DFT results

With r2SCAN meta-GGA, we obtain for the 237Np Mössbauer spectrum of AgBi2NpO8 (space group P-1) a Np Mössbauer isomer shift with respect to NpAl₂ of -75 mm/s.
Calculations on K3LiPa2Se6 (space group C2/m) with r²SCAN+rVV10 yield a Bader partial charge averaged over K sites of 0.80 e, a Bader partial charge averaged over Li sites of 0.92 e, a Bader partial charge averaged over Pa sites of 2.12 e and a Bader partial charge averaged over Se sites of -1.26 e.
With r2SCAN meta-GGA, we obtain for the chromium aluminum boride CrAlB (space group Cmcm) an average interband contribution to Im(ε) in the 800–2500 nm range of 14.
With r2SCAN meta-GGA, we obtain for the zirconium nickel arsenide ZrNiAs (space group P6̄m2) a principal component of the electric field gradient at the zirconium site of 1.12 ×10²¹ V/m², an electric field gradient asymmetry η at the zirconium nucleus of 0.00, an absolute value of the nuclear quadrupole coupling constant of zirconium of 4.75 MHz, a highest Zr NQR frequency of 1.42 MHz, a principal component of the electric field gradient at the nickel site of -1.96 ×10²¹ V/m² and an electric field gradient asymmetry η at the nickel nucleus of 0.00.
Calculations on CaYSc₂ intermetallic (space group P4mm) with r2SCAN meta-GGA yield a C_abs/V of a small sphere in water (400–700 nm) of 28 μm²/μm³ and a C_abs/V of a small sphere in water (700–1350 nm) of 5.4 μm²/μm³.
Calculations on LaMg2GaSn (space group I4mm) with r2SCAN meta-GGA yield a V/N of 24.7 Å³ per atom.
With r²SCAN shifted to the HSE06 gap, we obtain for TbSF (space group P4/nmm) (remark: 4f levels left out) a calculated optical absorption onset relative to E_g of 0.45 eV, an energy at which direct absorption first reaches 10 per micrometre of 4.10 eV, a direct absorption coefficient at 589 nm of 0.00 per μm and an ideal solar cell efficiency for a 0.5 μm thick absorber with direct absorption only of 9.8 %.
With r2SCAN meta-GGA, we obtain for SrCa₂Au₂ intermetallic (space group P4/mbm) a real relative permittivity (n² − k²) at 633 nm of -11 and an Im(ε) at 633 nm of 8.8.
Calculations on Sr₂Ag₃In₄Sn intermetallic (space group P4̄m2) with r2SCAN meta-GGA yield a Bader partial charge averaged over Sr sites of 1.41 e, a Bader partial charge averaged over Ag sites of -0.67 e, a Bader partial charge averaged over In sites of -0.12 e and a Bader partial charge averaged over Sn sites of -0.33 e.
With r2SCAN meta-GGA, we obtain for the scandium titanium silicide Sc₂TiSi₂ (space group P4/mbm) an average spin moment per Ti atom including induced moments of 2.3 μ_B.
With r2SCAN meta-GGA, we obtain for CaLa₄Ag₅ intermetallic (space group P4/mmm) a C11 of 67.3 GPa, a C12 of 38.7 GPa, a C13 of 40.9 GPa, a C33 of 72.9 GPa, a C44 of 21.7 GPa and a C66 of 24.2 GPa.
With r2SCAN meta-GGA, we obtain for MnPt₈ intermetallic (space group Immm) a magnitude of m_s(Mn) with SOC of 4.04 μ_B.